Relaxed structures from a DFT study of Bi on Ge's site at the 90° Shockley partial in Ge (Fd-3m)

They can include metastable forms and reference structures, such as a clean host or a free molecule. Learned potentials proposed many of the starting structures, and made any amorphous part.

The defect in the dipole's cell (BiGe575, net moment 1 μB), relaxed in r2SCAN:
576
Lattice="19.6782 -19.7375 0.0104 21.9969 19.7375 -0.0297 0 0 16.0607" pbc="T T T"
Ge 20.519 -16.856 0.012
Ge 22.797 -16.017 0.013
Ge 22.7 -13.559 0.009
Ge 18.066 -12.728 0.013
Ge 24.978 -12.693 0.007
Ge 18.028 -10.26 0.009
Ge 24.949 -10.251 0.003
Ge 20.349 -9.446 0.007
Ge 20.375 -6.984 0.008
Ge 27.267 -6.996 -0.005
Ge 15.734 -6.152 0.001
Ge 22.698 -6.164 0.003
Ge 29.575 -6.196 0.017
Ge 8.611 -6.137 0.006
Ge 29.606 -3.751 0.027
Ge 15.833 -3.683 0.001
Ge 22.797 -3.703 0.004
Ge 3.831 -2.877 0.018
Ge 18.205 -2.876 0.002
Ge 25.127 -2.883 -0.006
Ge 18.519 -0.424 0.008
Ge 1.135 0.414 0.029
Ge 20.852 0.418 -0.011
Ge 7.677 2.919 -0.006
Ge 21.146 2.87 -0.001
Ge 14.358 3.02 0.015
Ge 30.552 3.59 -0.002
Ge 23.491 3.701 -0.003
Ge 16.66 3.766 0.002
Ge 30.641 6.096 0.018
Ge 16.721 6.201 0.005
Ge 23.607 6.162 -0.004
Ge 19.026 7.006 -0.002
Ge 25.948 6.974 -0.002
Ge 25.981 9.444 -0.005
Ge 12.16 9.457 -0.013
Ge 19.048 9.453 0
Ge 14.459 10.255 0.024
Ge 21.351 10.279 -0.009
Ge 28.313 10.265 0.005
Ge 21.317 12.735 -0.011
Ge 28.289 12.743 -0.008
Ge 16.72 13.508 -0.014
Ge 23.621 13.563 -0.013
Ge 23.526 16.023 -0.015
Ge 18.906 16.816 -0.018
Ge 3.5 -0.414 0.08
Ge 7.952 0.451 0.07
Ge 14.433 12.687 0.059
Ge 31.918 -2.983 0.159
Ge 13.924 0.643 0.273
Ge 32.47 -0.635 0.688
Ge 11.605 0.651 1.302
Ge 34.793 -0.608 1.722
Ge 11.044 3.003 1.84
Ge 12.198 -6.076 1.942
Ge 12.233 -3.572 1.873
Ge 24.333 0.406 1.938
Ge 8.719 7.069 1.937
Ge 17.068 -16.864 2.02
Ge 19.357 -16.016 2.023
Ge 19.24 -13.558 2.018
Ge 26.128 -13.525 1.999
Ge 14.555 -12.736 2.021
Ge 21.541 -12.733 2.015
Ge 14.526 -10.251 2.008
Ge 21.502 -10.277 2.011
Ge 28.379 -10.248 1.982
Ge 30.692 -9.494 2.002
Ge 9.836 -9.425 2.023
Ge 16.862 -9.435 2.02
Ge 23.803 -9.446 2.013
Ge 30.683 -7.075 2.01
Ge 16.886 -6.962 2.022
Ge 23.824 -6.998 2.011
Ge 9.843 -6.917 2.011
Ge 19.228 -6.157 2.018
Ge 26.13 -6.188 2.004
Ge 5.034 -3.687 2.032
Ge 19.329 -3.693 2.021
Ge 26.207 -3.742 2.005
Ge 28.513 -2.955 2.042
Ge 35.221 -3.006 2.01
Ge 21.676 -2.871 2.01
Ge 7.355 -2.823 2.042
Ge 14.678 -2.813 1.988
Ge 28.737 -0.51 1.96
Ge 21.963 -0.418 1.99
Ge 17.49 0.425 2.038
Ge 39.375 0.408 1.985
Ge 4.273 2.888 2.014
Ge 17.716 2.882 2.014
Ge 24.646 2.859 1.993
Bi 34.12 3.504 1.969
Ge 27.039 3.645 1.988
Ge 20.037 3.705 2.01
Ge 6.516 3.771 1.979
Ge 13.273 3.899 1.997
Ge 27.121 6.127 1.996
Ge 20.145 6.162 2.006
Ge 13.3 6.304 2.01
Ge 34.183 6.272 1.998
Ge 29.48 6.931 2.037
Ge 15.609 7.035 2.014
Ge 22.465 6.993 2.004
Ge 29.505 9.436 2.011
Ge 15.612 9.461 2.026
Ge 22.499 9.455 2.003
Ge 17.904 10.279 2.008
Ge 24.821 10.279 2.001
Ge 17.866 12.722 2.006
Ge 24.796 12.746 1.999
Ge 20.156 13.547 2
Ge 27.116 13.582 2.001
Ge 20.059 15.995 1.992
Ge 22.335 16.843 1.991
Ge 22.025 19.306 2
Ge 32.971 -6.279 2.104
Ge 15.177 -0.383 2.084
Ge 4.673 0.436 2.087
Ge 31.401 2.665 2.119
Ge 32.956 -3.854 2.165
Ge 7.086 -0.353 2.195
Ge 31.011 0.267 2.419
Ge 11.741 -0.354 3.606
Ge 35.793 0.314 3.849
Ge 11.129 -2.761 3.909
Ge 38.201 -0.457 3.942
Ge 27.644 0.368 3.948
Ge 9.89 3.856 3.86
Ge 9.875 6.278 3.92
Ge 20.526 -16.852 4.032
Ge 22.802 -16.009 4.031
Ge 15.74 -13.568 4.03
Ge 22.695 -13.559 4.023
Ge 18.062 -12.742 4.025
Ge 24.981 -12.728 4.017
Ge 11 -10.267 4.039
Ge 18.029 -10.275 4.022
Ge 24.94 -10.286 4.016
Ge 20.349 -9.457 4.021
Ge 27.232 -9.469 3.998
Ge 13.338 -9.416 4.011
Ge 20.376 -6.995 4.02
Ge 27.23 -7.044 4.01
Ge 13.353 -6.913 3.986
Ge 29.541 -6.314 4.015
Ge 22.695 -6.168 4.018
Ge 15.716 -6.123 4.028
Ge 8.681 -6.049 4.031
Ge 29.561 -3.911 4.029
Ge 36.335 -3.771 4.042
Ge 22.794 -3.711 4.015
Ge 15.788 -3.643 4.035
Ge 8.67 -3.529 4.022
Ge 3.801 -2.887 4.03
Ge 18.182 -2.86 4.03
Ge 25.114 -2.891 4.01
Ge 3.48 -0.423 4.035
Ge 25.332 -0.434 3.989
Ge 1.154 0.423 4.01
Ge 20.869 0.416 4.035
Ge 14.294 2.909 3.98
Ge 21.159 2.87 4.014
Ge 7.626 3.018 4.013
Ge 16.605 3.713 4.017
Ge 23.505 3.697 4.004
Ge 37.877 3.701 4.006
Ge 16.699 6.166 4.02
Ge 23.618 6.165 4.006
Ge 19.008 6.983 4.012
Ge 25.963 6.98 4.003
Ge 32.984 6.971 4.043
Ge 12.161 7.072 4.014
Ge 19.037 9.434 4.01
Ge 12.153 9.49 4.022
Ge 26.001 9.46 4.003
Ge 14.466 10.244 4.041
Ge 21.341 10.267 4.012
Ge 28.338 10.299 4.013
Ge 21.308 12.724 4.009
Ge 28.337 12.795 4.004
Ge 16.719 13.523 4.022
Ge 23.61 13.552 4.004
Ge 23.506 16.009 3.999
Ge 18.909 16.832 4
Ge 18.498 -0.408 4.086
Ge 14.035 0.448 4.062
Ge 28.114 2.805 4.052
Ge 35.611 2.771 4.129
Ge 30.636 6.087 4.074
Ge 14.449 12.665 4.076
Ge 31.792 -3.016 4.188
Ge 30.533 3.581 4.197
Ge 8.052 0.629 4.299
Ge 31.216 -0.673 4.735
Ge 10.361 0.642 5.34
Ge 28.9 -0.656 5.76
Ge 39.363 0.409 5.947
Ge 10.924 2.983 5.868
Ge 17.059 -16.862 6.048
Ge 19.353 -16.024 6.046
Ge 19.234 -13.565 6.038
Ge 26.126 -13.511 6.039
Ge 14.56 -12.733 6.035
Ge 21.536 -12.739 6.034
Ge 14.53 -10.254 6.015
Ge 21.496 -10.283 6.032
Ge 28.385 -10.261 6.001
Ge 23.799 -9.458 6.024
Ge 30.684 -9.466 6.038
Ge 9.83 -9.422 6.046
Ge 16.864 -9.443 6.027
Ge 16.891 -6.974 6.023
Ge 23.815 -7.011 6.026
Ge 30.677 -7.047 6.047
Ge 9.841 -6.921 6.038
Ge 19.232 -6.166 6.026
Ge 26.119 -6.209 6.019
Ge 12.192 -6.083 6.01
Ge 26.174 -3.774 6.022
Ge 5.017 -3.708 6.026
Ge 19.337 -3.705 6.025
Ge 12.22 -3.582 5.984
Ge 28.476 -3.034 6.011
Ge 21.683 -2.876 6.025
Ge 35.167 -2.939 6.033
Ge 7.318 -2.82 6.019
Ge 34.889 -0.476 5.959
Ge 21.975 -0.425 6.037
Ge 24.306 0.418 6.019
Ge 4.278 2.899 6.028
Ge 17.703 2.875 6.028
Ge 24.61 2.871 6.029
Ge 13.233 3.744 5.996
Ge 20.033 3.698 6.019
Ge 26.975 3.684 6.035
Ge 6.526 3.793 6.042
Ge 34.239 6.15 6.019
Ge 13.268 6.189 6.005
Ge 20.142 6.159 6.019
Ge 27.106 6.154 6.022
Ge 8.734 7.046 5.956
Ge 15.574 6.99 6.028
Ge 22.466 6.983 6.016
Ge 15.594 9.43 6.045
Ge 22.499 9.445 6.016
Ge 29.496 9.455 6.028
Ge 17.895 10.247 6.018
Ge 24.821 10.266 6.013
Ge 17.87 12.689 6.015
Ge 24.79 12.733 6.009
Ge 20.15 13.551 6.014
Ge 27.107 13.563 6.01
Ge 20.063 16.007 6.013
Ge 22.342 16.849 6.008
Ge 22.048 19.316 5.983
Ge 32.976 -6.276 6.091
Ge 32.948 -3.857 6.146
Ge 14.632 -2.81 6.068
Ge 6.805 -0.382 6.128
Ge 4.503 0.433 6.067
Ge 17.318 0.431 6.096
Ge 31.989 2.788 6.137
Ge 34.316 3.669 6.059
Ge 29.462 6.965 6.054
Ge 14.893 -0.344 6.202
Ge 32.612 0.377 6.43
Ge 10.229 -0.386 7.618
Ge 10.85 -2.798 7.915
Ge 27.937 0.34 7.857
Ge 36.04 0.377 7.922
Ge 9.894 3.843 7.909
Ge 22.803 -16.015 8.047
Ge 15.742 -13.564 8.046
Ge 22.702 -13.558 8.041
Ge 18.06 -12.734 8.045
Ge 24.979 -12.692 8.038
Ge 11.008 -10.29 8.046
Ge 18.024 -10.267 8.041
Ge 24.95 -10.25 8.035
Ge 13.345 -9.449 8.025
Ge 20.346 -9.448 8.039
Ge 27.251 -9.434 8.009
Ge 13.376 -6.961 8.001
Ge 20.374 -6.986 8.039
Ge 27.268 -6.995 8.026
Ge 15.731 -6.156 8.033
Ge 22.698 -6.164 8.035
Ge 29.575 -6.196 8.049
Ge 8.609 -6.134 8.042
Ge 36.324 -3.804 8.014
Ge 8.527 -3.66 8.029
Ge 15.831 -3.687 8.034
Ge 22.8 -3.703 8.036
Ge 3.83 -2.877 8.05
Ge 18.203 -2.878 8.033
Ge 25.131 -2.88 8.027
Ge 18.516 -0.426 8.04
Ge 25.511 -0.435 7.961
Ge 38.345 -0.438 7.985
Ge 20.849 0.417 8.022
Ge 28.202 2.809 7.985
Ge 35.532 2.816 8.047
Ge 7.68 2.92 8.023
Ge 21.14 2.87 8.035
Ge 14.356 3.021 8.045
Ge 23.484 3.701 8.036
Ge 37.836 3.707 8.026
Ge 16.657 3.767 8.032
Ge 30.65 6.087 8.043
Ge 16.72 6.202 8.036
Ge 23.607 6.162 8.029
Ge 9.868 6.264 7.965
Ge 32.997 6.94 8.023
Ge 12.166 7.037 8.008
Ge 19.025 7.007 8.027
Ge 25.949 6.975 8.031
Ge 25.981 9.444 8.028
Ge 12.16 9.456 8.017
Ge 19.047 9.454 8.03
Ge 21.35 10.28 8.022
Ge 28.313 10.263 8.038
Ge 21.316 12.736 8.021
Ge 28.289 12.741 8.024
Ge 16.721 13.501 8.016
Ge 23.62 13.564 8.018
Ge 23.525 16.024 8.017
Ge 18.895 16.832 8.014
Ge 20.526 -16.855 8.052
Ge 29.607 -3.751 8.059
Ge 3.5 -0.414 8.112
Ge 1.136 0.414 8.063
Ge 7.952 0.453 8.1
Ge 30.616 3.584 8.069
Ge 14.459 10.252 8.054
Ge 14.433 12.683 8.089
Ge 31.918 -2.99 8.186
Ge 13.923 0.644 8.304
Ge 32.48 -0.648 8.713
Ge 11.605 0.652 9.333
Ge 34.793 -0.636 9.751
Ge 12.232 -3.573 9.903
Ge 11.044 3.003 9.87
Ge 17.058 -16.855 10.05
Ge 19.242 -13.557 10.048
Ge 26.13 -13.525 10.029
Ge 14.508 -12.791 10.049
Ge 21.543 -12.73 10.045
Ge 14.504 -10.294 10.04
Ge 21.506 -10.273 10.042
Ge 28.38 -10.248 10.013
Ge 30.692 -9.496 10.033
Ge 23.808 -9.439 10.043
Ge 30.683 -7.078 10.04
Ge 23.833 -6.988 10.042
Ge 9.843 -6.922 10.041
Ge 19.22 -6.168 10.048
Ge 26.143 -6.171 10.034
Ge 12.196 -6.077 9.973
Ge 26.232 -3.719 10.036
Ge 35.22 -3.024 10.039
Ge 21.672 -2.875 10.041
Ge 14.675 -2.813 10.018
Ge 28.802 -0.455 9.993
Ge 21.961 -0.421 10.021
Ge 24.333 0.405 9.969
Ge 39.371 0.417 10.016
Ge 4.282 2.888 10.043
Ge 17.71 2.882 10.045
Ge 24.651 2.858 10.024
Ge 34.17 3.532 10.025
Ge 27.048 3.644 10.019
Ge 20.029 3.707 10.041
Ge 6.522 3.771 10.009
Ge 13.273 3.899 10.027
Ge 27.127 6.126 10.026
Ge 34.164 6.055 10.023
Ge 20.143 6.163 10.036
Ge 13.3 6.303 10.041
Ge 15.609 7.035 10.045
Ge 22.463 6.994 10.034
Ge 8.72 7.068 9.967
Ge 29.507 9.428 10.042
Ge 22.498 9.455 10.033
Ge 17.905 10.277 10.038
Ge 24.818 10.281 10.031
Ge 17.867 12.719 10.036
Ge 24.795 12.747 10.029
Ge 20.153 13.553 10.03
Ge 27.114 13.582 10.031
Ge 20.052 16.004 10.021
Ge 22.331 16.845 10.022
Ge 22.02 19.307 10.031
Ge 19.352 -16.014 10.053
Ge 16.843 -9.46 10.05
Ge 9.837 -9.433 10.055
Ge 16.875 -6.98 10.052
Ge 32.97 -6.284 10.134
Ge 5.035 -3.687 10.062
Ge 19.324 -3.701 10.051
Ge 28.543 -2.916 10.074
Ge 7.354 -2.82 10.072
Ge 15.175 -0.383 10.114
Ge 4.676 0.437 10.117
Ge 17.487 0.425 10.069
Ge 31.707 2.758 10.143
Ge 29.489 6.923 10.067
Ge 15.612 9.461 10.057
Ge 32.954 -3.861 10.195
Ge 7.088 -0.351 10.225
Ge 31.095 0.351 10.446
Ge 11.742 -0.354 11.636
Ge 11.128 -2.76 11.938
Ge 35.76 0.346 11.853
Ge 9.892 3.856 11.892
Ge 15.735 -13.583 12.047
Ge 24.984 -12.726 12.047
Ge 24.942 -10.283 12.045
Ge 20.346 -9.459 12.05
Ge 27.234 -9.466 12.028
Ge 13.334 -9.424 12.037
Ge 20.376 -6.997 12.049
Ge 27.234 -7.039 12.04
Ge 13.35 -6.919 12.014
Ge 29.544 -6.309 12.044
Ge 22.696 -6.167 12.047
Ge 22.797 -3.71 12.043
Ge 8.669 -3.527 12.05
Ge 25.119 -2.887 12.039
Ge 25.344 -0.431 12.014
Ge 38.177 -0.442 11.966
Ge 1.157 0.424 12.036
Ge 27.658 0.378 11.97
Ge 35.496 2.82 11.986
Ge 14.293 2.91 12.011
Ge 21.154 2.87 12.04
Ge 7.628 3.018 12.045
Ge 16.603 3.713 12.048
Ge 23.499 3.698 12.026
Ge 37.82 3.685 12.016
Ge 23.619 6.165 12.034
Ge 9.875 6.278 11.951
Ge 32.998 6.929 12.04
Ge 19.008 6.984 12.043
Ge 25.964 6.98 12.03
Ge 12.162 7.072 12.045
Ge 19.036 9.435 12.042
Ge 26 9.46 12.031
Ge 21.339 10.268 12.04
Ge 28.337 10.297 12.04
Ge 21.307 12.724 12.036
Ge 28.337 12.794 12.032
Ge 23.608 13.553 12.034
Ge 23.505 16.01 12.027
Ge 18.901 16.844 12.029
Ge 20.538 -16.851 12.051
Ge 22.81 -16.007 12.056
Ge 22.698 -13.557 12.053
Ge 18.055 -12.748 12.052
Ge 11.006 -10.297 12.056
Ge 18.025 -10.281 12.051
Ge 15.712 -6.127 12.057
Ge 8.679 -6.046 12.056
Ge 29.568 -3.904 12.057
Ge 36.336 -3.781 12.069
Ge 15.786 -3.646 12.064
Ge 3.801 -2.887 12.058
Ge 18.179 -2.863 12.059
Ge 3.482 -0.423 12.063
Ge 18.495 -0.41 12.115
Ge 14.034 0.449 12.092
Ge 20.866 0.415 12.062
Ge 28.157 2.809 12.065
Ge 30.645 6.081 12.109
Ge 16.698 6.166 12.05
Ge 12.154 9.489 12.052
Ge 14.466 10.244 12.072
Ge 14.448 12.665 12.108
Ge 16.72 13.516 12.053
Ge 31.797 -3.006 12.216
Ge 30.604 3.575 12.181
Ge 8.053 0.63 12.33
Ge 31.232 -0.654 12.753
Ge 10.362 0.642 13.371
Ge 28.91 -0.649 13.781
Ge 10.925 2.983 13.9
Ge 17.065 -16.861 14.04
Ge 14.53 -10.254 14.042
Ge 28.385 -10.261 14.031
Ge 26.121 -6.206 14.048
Ge 12.191 -6.082 14.037
Ge 12.22 -3.581 14.012
Ge 28.481 -3.027 14.039
Ge 7.318 -2.82 14.048
Ge 34.883 -0.482 13.965
Ge 24.307 0.418 14.041
Ge 39.364 0.407 13.966
Ge 24.611 2.871 14.042
Ge 13.233 3.744 14.028
Ge 20.033 3.698 14.048
Ge 26.976 3.684 14.035
Ge 34.32 3.669 14.011
Ge 34.24 6.15 14.041
Ge 13.268 6.189 14.037
Ge 20.142 6.159 14.049
Ge 27.106 6.154 14.049
Ge 8.734 7.046 13.986
Ge 22.466 6.983 14.044
Ge 22.499 9.445 14.044
Ge 24.82 10.265 14.042
Ge 17.869 12.69 14.048
Ge 24.79 12.732 14.038
Ge 20.15 13.549 14.041
Ge 27.107 13.563 14.038
Ge 20.064 16.005 14.034
Ge 22.343 16.849 14.036
Ge 22.049 19.316 14.007
Ge 19.358 -16.024 14.053
Ge 19.234 -13.564 14.062
Ge 26.126 -13.511 14.069
Ge 14.561 -12.732 14.052
Ge 21.537 -12.738 14.062
Ge 21.497 -10.282 14.06
Ge 23.8 -9.456 14.052
Ge 30.684 -9.466 14.068
Ge 9.829 -9.423 14.055
Ge 16.864 -9.442 14.056
Ge 16.891 -6.973 14.052
Ge 23.816 -7.01 14.055
Ge 30.676 -7.046 14.076
Ge 9.841 -6.922 14.057
Ge 32.974 -6.273 14.121
Ge 19.232 -6.166 14.055
Ge 26.178 -3.771 14.051
Ge 5.017 -3.708 14.055
Ge 19.337 -3.705 14.053
Ge 21.683 -2.876 14.052
Ge 35.165 -2.943 14.053
Ge 14.631 -2.811 14.097
Ge 21.976 -0.425 14.062
Ge 4.503 0.433 14.096
Ge 17.318 0.431 14.125
Ge 4.278 2.9 14.056
Ge 17.702 2.874 14.057
Ge 6.526 3.793 14.072
Ge 15.574 6.99 14.059
Ge 29.462 6.966 14.079
Ge 15.594 9.43 14.076
Ge 29.495 9.456 14.055
Ge 17.895 10.247 14.051
Ge 32.945 -3.853 14.177
Ge 6.806 -0.383 14.158
Ge 14.893 -0.344 14.231
Ge 31.993 2.791 14.17
Ge 32.614 0.381 14.468
Ge 10.229 -0.387 15.648
Ge 10.851 -2.799 15.944
Ge 27.927 0.332 15.88
Ge 36.068 0.324 15.919
Ge 35.676 2.757 15.877
Ge 9.893 3.843 15.941
Ge 27.251 -9.435 16.039
Ge 13.378 -6.954 16.028
Ge 36.324 -3.794 16.043
Ge 38.37 -0.46 16.008
Ge 25.504 -0.438 15.986
Ge 28.16 2.805 15.997
Ge 37.907 3.725 16.032
Ge 9.867 6.264 15.995
Ge 12.166 7.037 16.039
Ge 32.986 6.979 16.024
Ge 15.747 -13.548 16.065
Ge 11.002 -10.261 16.062
Ge 13.348 -9.441 16.051
Ge 8.527 -3.662 16.057
